First-principles data

With rev-vdW-DF2, we obtain for Ge in place of one Si atom 3.1 Å below the Si-terminated PtSi(011) surface (axes b < a < c) a height of Ge above the clean surface's top atoms of -3.03 Å, a displacement of Ge from the lattice site of 0.04 Å, a distance from Ge to the nearest Pt of 2.45 Å, a distance from Ge to the nearest Si of 2.93 Å, a Bader charge of Ge of 0.66 e and a largest displacement of a host atom of 0.12 Å. With rev-vdW-DF2, we obtain for one germanium atom incorporated on the ruthenium sublattice of RuAl at 1.3 Å below the aluminum-terminated (100) face (remark: metastable, as the impurity lies lower away from the site) a height of Ge above the clean surface's top atoms of -1.59 Å, a displacement of Ge from the lattice site of 0.33 Å, a distance from Ge to the nearest Ru of 2.59 Å, a distance from Ge to the nearest Al of 2.62 Å, a Bader charge of Ge of -0.84 e and a largest displacement of a host atom of 0.20 Å. With rev-vdW-DF2, we obtain for substitutional Ge on one Al site 2.3 Å below the Al-terminated θ-CuAl₂(001) surface a height of Ge above the clean surface's top atoms of -2.28 Å, a displacement of Ge from the lattice site of 0.04 Å, a distance from Ge to the nearest Cu of 2.58 Å, a distance from Ge to the nearest Al of 2.64 Å, a Bader charge of Ge of -0.62 e and a largest displacement of a host atom of 0.13 Å. Calculations on Ge-doped ferromagnetic Ni(111) (one Ni site substituted, 4.0 Å below the surface) with rev-vdW-DF2 yield a height of Ge above the clean surface's top atoms of -3.99 Å, a displacement of Ge from the lattice site of 0.02 Å, a distance from Ge to the nearest Ni of 2.48 Å, a Bader charge of Ge of 0.26 e, a change in the slab's magnetic moment of -2.5 μB and a largest displacement of a host atom of 0.05 Å. With rev-vdW-DF2, we obtain for the Ge_Cu defect 2.5 Å below the Cu(110) surface a height of Ge above the clean surface's top atoms of -2.48 Å, a displacement of Ge from the lattice site of 0.01 Å, a distance from Ge to the nearest Cu of 2.54 Å, a Bader charge of Ge of 0.06 e and a largest displacement of a host atom of 0.05 Å. With rev-vdW-DF2, we obtain for Ge in place of one Al atom 5.3 Å below the Al-terminated Al3Ta(110) surface a height of Ge above the clean surface's top atoms of -5.33 Å, a displacement of Ge from the lattice site of 0.01 Å, a distance from Ge to the nearest Al of 2.71 Å, a distance from Ge to the nearest Ta of 2.84 Å, a Bader charge of Ge of -1.17 e and a largest displacement of a host atom of 0.06 Å. Calculations on one germanium atom incorporated on the nickel sublattice of NiAl at 2.1 Å below the Al/Ni-terminated (110) face with rev-vdW-DF2 (remark: metastable, as a structure with a displaced host atom lies lower) yield a height of Ge above the clean surface's top atoms of -1.82 Å, a displacement of Ge from the lattice site of 0.32 Å, a distance from Ge to the nearest Ni of 2.56 Å, a distance from Ge to the nearest Al of 2.59 Å, a Bader charge of Ge of -1.16 e and a largest displacement of a host atom of 0.38 Å. With rev-vdW-DF2, we obtain for Ge substituting for one Ir atom in the outermost plane of stepped Ir(211) a height of Ge above the clean surface's top atoms of 0.10 Å, a displacement of Ge from the lattice site of 0.12 Å, a distance from Ge to the nearest Ir of 2.71 Å, a Bader charge of Ge of 0.41 e and a largest displacement of a host atom of 0.05 Å. With rev-vdW-DF2, we obtain for Ge in place of one Si atom 2.3 Å below the Mo/Si-terminated tetragonal MoSi2(110) surface a height of Ge above the clean surface's top atoms of -2.23 Å, a displacement of Ge from the lattice site of 0.03 Å, a distance from Ge to the nearest Mo of 2.55 Å, a distance from Ge to the nearest Si of 2.61 Å, a Bader charge of Ge of -0.16 e and a largest displacement of a host atom of 0.09 Å. With rev-vdW-DF2, we obtain for substitutional Ge at the Co site 0.1 Å below the Co/Si-terminated CoSi(100) surface a height of Ge above the clean surface's top atoms of 0.56 Å, a displacement of Ge from the lattice site of 0.65 Å, a distance from Ge to the nearest Si of 2.47 Å, a distance from Ge to the nearest Co of 2.70 Å, a Bader charge of Ge of 0.01 e and a largest displacement of a host atom of 0.23 Å. With rev-vdW-DF2, we obtain for Ge substituting for one Mo atom in the outermost plane of stepped Mo(321) a height of Ge above the clean surface's top atoms of 0.14 Å, a displacement of Ge from the lattice site of 0.15 Å, a distance from Ge to the nearest Mo of 2.71 Å, a Bader charge of Ge of -0.48 e and a largest displacement of a host atom of 0.07 Å. Calculations on Ge in place of one Ru atom 4.2 Å below the Ru/Si-terminated CsCl-type RuSi(110) surface with rev-vdW-DF2 yield a height of Ge above the clean surface's top atoms of -4.10 Å, a displacement of Ge from the lattice site of 0.15 Å, a distance from Ge to the nearest Si of 2.62 Å, a distance from Ge to the nearest Ru of 2.73 Å, a Bader charge of Ge of 0.01 e and a largest displacement of a host atom of 0.20 Å. With rev-vdW-DF2, we obtain for Ge in place of one Co atom in the top plane of the ferromagnetic Co(0001) surface a height of Ge above the clean surface's top atoms of 0.28 Å, a displacement of Ge from the lattice site of 0.28 Å, a distance from Ge to the nearest Co of 2.51 Å, a Bader charge of Ge of -0.06 e, a change in the slab's magnetic moment of -2.7 μB and a largest displacement of a host atom of 0.03 Å. Calculations on the Ge_Pd defect 2.3 Å below the Pd(111) surface with rev-vdW-DF2 yield a height of Ge above the clean surface's top atoms of -2.18 Å, a displacement of Ge from the lattice site of 0.08 Å, a distance from Ge to the nearest Pd of 2.67 Å, a Bader charge of Ge of 0.60 e and a largest displacement of a host atom of 0.03 Å. With rev-vdW-DF2, we obtain for Ge in place of one Si atom in the top plane of the Si-terminated NbSi2(10-12) surface a height of Ge above the clean surface's top atoms of 0.14 Å, a displacement of Ge from the lattice site of 0.14 Å, a distance from Ge to the nearest Si of 2.57 Å, a distance from Ge to the nearest Nb of 2.70 Å, a Bader charge of Ge of -0.38 e and a largest displacement of a host atom of 0.02 Å. With rev-vdW-DF2, we obtain for Ge in place of one Rh atom in the top plane of the Rh(111) surface a height of Ge above the clean surface's top atoms of 0.05 Å, a displacement of Ge from the lattice site of 0.05 Å, a distance from Ge to the nearest Rh of 2.69 Å, a Bader charge of Ge of 0.34 e and a largest displacement of a host atom of 0.02 Å. Calculations on Ge_Ta in ε-TaN(10-11) (N termination, site depth 3.3 Å) with rev-vdW-DF2 yield a height of Ge above the clean surface's top atoms of -3.38 Å, a displacement of Ge from the lattice site of 0.08 Å, a distance from Ge to the nearest N of 2.09 Å, a Bader charge of Ge of 0.53 e and a largest displacement of a host atom of 0.20 Å. Calculations on Ge in place of one Si atom in the top plane of the Si-terminated ZrSi2(021) surface (axes c < a < b) with rev-vdW-DF2 yield a height of Ge above the clean surface's top atoms of 0.11 Å, a displacement of Ge from the lattice site of 0.11 Å, a distance from Ge to the nearest Si of 2.43 Å, a distance from Ge to the nearest Zr of 2.86 Å, a Bader charge of Ge of -0.69 e and a largest displacement of a host atom of 0.02 Å. Calculations on Ge replacing one Si atom at a depth of 3.1 Å in Ni-terminated δ-Ni₂Si(100) (b < a < c setting) with rev-vdW-DF2 yield a height of Ge above the clean surface's top atoms of -3.07 Å, a displacement of Ge from the lattice site of 0.00 Å, a distance from Ge to the nearest Ni of 2.34 Å, a Bader charge of Ge of 0.22 e and a largest displacement of a host atom of 0.07 Å. With rev-vdW-DF2, we obtain for one germanium atom incorporated on the iridium sublattice of IrSi at 3.5 Å below the silicon-terminated (011) face (b < a < c setting) (remark: a whole plane shifted sideways, so it may depend on the slab's size) a height of Ge above the clean surface's top atoms of -3.30 Å, a displacement of Ge from the lattice site of 0.23 Å, a distance from Ge to the nearest Si of 2.55 Å, a distance from Ge to the nearest Ir of 2.61 Å, a Bader charge of Ge of 0.28 e and a largest displacement of a host atom of 0.48 Å.